Simulation summary

According to derived from AMSET without the carriers' screening of phonons (r2SCAN's bands fitted to HSE06's, with spin-orbit coupling), and from the phonons' Boltzmann equation (r2SCAN), ZnIn2GeN4 in I-42m has a peak figure of merit with electrons at 900 K for the lattice scaled from 300 K of 0.0417.
At the DFT-r2SCAN level, Cr8Ru in I4/mmm shows an energy of formation of 0.05 eV/atom.
At the r2SCAN+rVV10 level, the (201) face of AsTeSe3 in P21/m, monoclinic (remark: perhaps lowered by a distortion) shows a surface energy of 0.25 J/m2.
At the r2SCAN+rVV10 level, Mg2GeS4 in Pnma shows an energy of formation of -1.18 eV/atom.
At the r2SCAN+rVV10 level, SnMgAsP in I212121, orthorhombic shows a density of 3.97 g/cm³, an energy above competing phases of 3 meV/atom and a cohesive energy of 3.37 eV/atom.
At the HSEsol level, cubic aluminium arsenide shows a calculated least direct gap of 2.90 eV, a calculated band gap with spin-orbit coupling of 1.88 eV, a density of 3.75 g/cm³ and an energy above competing phases of -606 meV/atom. When it is measured, the smallest direct gap is 3.03 eV (zinc blende, 300 K), the band gap is 2.2 eV (0 K) and the density is 3.76 g/cm³ (cubic, 300 K).
At the DFT-r2SCAN level, the (201) face of RuCuO4 in Cmmm, orthorhombic shows a work function of 6.22 eV.
At the DD-r2SCANH level, CaBe2N2 in I4/mcm shows an excess of the least direct gap over the band gap by DD-r2SCANH of 0.11 eV.
According to HSEsol, AlIn3Sb4 in P-43m, cubic has a volume of 32.5 Å³/atom.
At the DFT-r2SCAN level, SnTi2N in P63/mmc, hexagonal shows a density of 6.55 g/cm³, an energy above competing phases of 9 meV/atom, a cohesive energy of 5.51 eV/atom and a states at Fermi level of 0.72 per eV per atom.
At the DFT-r2SCAN level, the (103) face of Ga7PdBa2 in P-4m2, tetragonal shows a surface energy of 0.77 J/m2.
According to DFT-r2SCAN, the (11-20) face of SnHfSc in P63/mmc, hexagonal has a surface energy of 1.21 J/m2.
At the DFT-r2SCAN level, RuLaSbO6 in P312, trigonal shows a density of 6.09 g/cm³, an energy above competing phases of 37 meV/atom and a cohesive energy of 5.39 eV/atom.
According to HSE06, on the structure from r2SCAN, breathing pyrochlore Cr4InLiS8 has an electronic permittivity of 7.09.
According to DFT-PBEsol, Er2Fe3Al in R-3m has a largest spin polarisation along any direction of a current that phonons alone scatter of 0.00 %, a size of the mean spin polarisation of a current that phonons alone scatter of 0.00 % and a phonon-limited resistivity at 300 K along the best direction of 52.17 μΩ cm.
At the r2SCAN+rVV10 level, WTa3S8 in Imm2, orthorhombic shows a largest atomic moment of 0.31 μB, a magnetisation of 0.00 T, a size of the spin polarisation at Fermi level of 0.00 % and a lead of parallel spins over the best other order of -36 meV per magnetic atom.